Calculations on V3N2(012) surface in Pmn21, orthorhombic with DFT-PBEsol yield a surface energy per unit area of 2.9 J m-2. With DFT-r2SCAN, we obtain for Mn3Co4Al(213) surface in I4/mmm, tetragonal a surface energy per unit area of 2.5 J m-2.